Calculations on ordered Hf₀.₅ZrTi₀.₅N (space group Pm) with DFT-r2SCAN yield a N(E) within ~0.2 eV of EF of 0.430 states/eV per atom.
With DFT-PBEsol, we obtain for Zr₂Ti₂Hg intermetallic (space group Cmmm) a computed Eg of 0.00 eV.
Calculations on tantalum tungsten arsenide (TaWAs₂) (space group Imm2) with BEEF-vdW yield a cell volume per atom of 17.1 Å³/atom.
With DFT-r2SCAN, we obtain for TaW₇ intermetallic (space group C2/m) (uniaxial [100] strain of -1.6%) a cell volume per atom of 16.0 Å³/atom.
With revTPSS, we obtain for NaLiRu2Se6 (space group C2) a N(E) within ~0.2 eV of EF of 0.253 states/eV per atom.
With r2SCAN+D3(BJ), we obtain for SnPt4S10 (space group C2/m) (at 3 GPa) a computed Eg of 0.55 eV.
Calculations on strontium rhodium zinc nitride (Sr₂RhZnN) (space group P4/mmm) with WC yield a bulk modulus B0 of 82 GPa.
With DFT-r2SCAN, we obtain for nickel telluride (Ni₃Te₂) (space group Cmcm) a unit-cell parameter a of 3.749 angstrom, a b of 12.32 angstrom, a c lattice constant of 7.071 angstrom, a ρ of 8.771 g/cm^3 and an avg. NN distance rNN of 2.542 angstrom.
With DFT-HSE06, we obtain for Mg5PbSSe5 (space group R3) a me* of 0.31 m0.
With rVV10, we obtain for NbS₂H (space group R3m) a me* of 0.75 m0.
In the lab, FeNb2O6 (Pbcn) shows an ordered moment of 3.87 μB (for Fe, 4.2 K). With DFT-HSE06, we obtain for iron niobium oxide (FeNb₂O₆) (space group P4₂/mnm) a maximum site-projected spin moment of 3.627 Bohr magnetons.
With DFT-PBEsol, we obtain for molybdenum vanadium nitride (MoV₂N) (space group P4/nmm) a computed Eg of 0.00 eV.